First-principles data

hydroxylated α-cristobalite SiO$_2$(101) (single silanols, 4.9 OH/nm²), band of the Si-O stretch of O bonded to Mg and Si (the lower in wavenumber of 2 such; one mode per cell) at the reacting site before the step Mg-O-H* + HfCl4 → Mg-O-HfCl3* + HCl (earlier: MgCp2 binds at O-H and loses Cp as CpH, then H2O replaces the grafted group's Cp with OH, releasing CpH), 1.6 nm² supercell by r2SCAN+rVV10 (remark: other bonds also changed, which the equation doesn't show) → average interatomic distance in the bonds that stretch 1.581 Å, Cartesian harmonic force constant k coupling the two atoms along their bond 34.5 eV/Å², weight of the assigned motion in the band 79 %
amorphous In-Ga-Zn-O (In:Ga:Zn = 2:3:1), O atom (bonded to 2 In, 1 Ga and 1 Zn; 3.72 Å from the defect) at an O vacancy with one H 5.5 Å away (charge +1; as H on metal; the missing O was bonded to 1 In and 2 Ga; the metals nearest to the vacant site are Ga at 1.8 Å, Ga at 2.1 Å, In at 2.3 Å, Ga at 2.8 Å and Ga at 3.3 Å) by HSE06 on r2SCAN geometries (remark: such values missed their lab check; a learned potential made the glass; the sign means little, as η is near 1) → NQCC C_Q for ¹⁷O -2.38 MHz
a single Al adatom at a B step (with a triangular microfacet), with W in every second site of its edge, of Al(111) by transition-state theory on RPBE with r2SCAN+rVV10's prefactor (remark: the same calculation in r2SCAN+rVV10 missed its lab check on barriers; the added element's arrangement is assumed; only a scale, as the barrier is under 3 kT) → rate constant k(25 °C) per path for descent of the step by hopping 1.5e+11 s⁻¹, rate constant k(100 °C) per path for descent of the step by hopping 2.7e+11 s⁻¹, rate constant k(250 °C) per path for descent of the step by hopping 5.3e+11 s⁻¹, rate constant k(400 °C) per path for descent of the step by hopping 7.7e+11 s⁻¹
amorphous In-Ga-Zn-O (In:Ga:Zn = 10:1:1), O atom (bonded to 3 In; 3.98 Å from the defect) at interstitial H (charge +1; as a hydroxyl; nearest metals In at 2.6 Å, Ga at 2.7 Å, In at 2.7 Å, In at 3.3 Å and In at 3.4 Å) by LAK on r2SCAN geometries (remark: such values missed their lab check; a learned potential made the glass; includes a lasting rearrangement of the glass) → NQCC C_Q for ¹⁷O 4.05 MHz
nickel (space group Fm$\bar{3}$m), vacancy-trapped phosphorus, FM, equilibrium vacancies, p(PH$_3$) = p(H$_2$) = 1 bar, compound formation neglected by RPBE (remark: not checked against measurements; beyond the dilute limit, so only a formal value) → log10 of the phosphorus solubility (atoms per host atom) at 100 °C 11.9, log10 of the phosphorus solubility (atoms per host atom) at 400 °C 7.3, log10 of the phosphorus solubility (atoms per host atom) at 800 °C 5.4
gaseous SiCpH2, name: (cyclopentadienyl)dihydridosilicon by G0W0@ωB97X-D3(BJ)//ωB97X-D3(BJ) (remark: not checked against measurements) → electron binding energy of occupied level 1, numbered downward from the highest with degenerate levels taken together 7.9 eV, electron binding energy of occupied level 2, numbered downward from the highest with degenerate levels taken together 8.7 eV, electron binding energy of occupied level 3, numbered downward from the highest with degenerate levels taken together 8.9 eV, electron binding energy of occupied level 4, numbered downward from the highest with degenerate levels taken together 10.1 eV, electron binding energy of occupied level 5, numbered downward from the highest with degenerate levels taken together 10.4 eV, electron binding energy of occupied level 6, numbered downward from the highest with degenerate levels taken together 12.2 eV
O vacancy decorated with 2 H atoms near the amorphous Al$_2$O$_3$/amorphous SiO$_2$ interface, 0.5 Å into the a-SiO$_2$ from interface 1 by HISS (remark: one site in one model; a metastable level in HSE06; the passivant doesn't stay bonded at the defect; a nearby site is lower; a lower state of another sort isn't counted; includes a wider rearrangement of the stack; the same calculation in HSE06 missed its lab check) → E(+2/+1) − E$_V$, with E$_V$ of amorphous Al$_2$O$_3$ 5.35 eV
clean Ir(111), Cl atom (bonded to Nb) of intact adsorbed NbCl5, surface coverage 0.98 nm⁻² by r2SCAN on r2SCAN+rVV10 geometries → ground-state Bader charge of Cl -0.52 e